First-principles data

Task: estimate the r2SCAN+rVV10 result for the RuAl(110)/Mg-ended cubic perovskite-type KMgF$_{3}$(001) interface.
Answer: interfacial distance 2.62 Å